Calculated properties

Rb-Ag compound Rb3Ag (space group #147) / r2SCAN meta-GGA / volume 71.8 Å³/atom